crystal & space group & theory & remark & calculated electronic band gap [eV] & experimental value \\
\hline
Rb$_3$Sm(BO$_3$)$_2$ & P$\bar{3}$m1, No. 164 & HSE06 & 4f levels left out & 4.37 & - \\
Ba8Fe3N8 & C2/m & HSE06 & - & 0.00 & - \\
NaPaBr6 & C2/m & HSE06 & - & 3.43 & - \\
C$_2$H$_7$N & P2$_1$/c, No. 14 & HSE06 & - & 6.75 & - \\
RbAg$_2$ThCl$_8$ & P$\bar{1}$, No. 2 & HSE06 & - & 0.44 & - \\
RbCoAsO$_4$ & R$\bar{3}$, No. 148 & HSE06 & - & 3.77 & - \\
VFe$_2$Ir & P4/mmm, No. 123 & r²SCAN & - & 0.00 & - \\
wurtzite zinc monosulfide & - & HSE06 & - & 3.44 & band gap 3.91 eV (2H, 2 K, gap at Gamma) \\
PdAlIrO$_6$ & P$\bar{3}$1c, No. 163 & HSE06 & - & 0.00 & - \\
K$_2$NaRhBr$_6$ & P2$_1$/c, No. 14 & r2SCAN+rVV10 & - & 1.67 & - \\
Ba2GeSe5 & P21/c & HSE06 & - & 2.08 & - \\
IrPSe & P2$_1$/c, No. 14 & HSE06 & - & 1.80 & - \\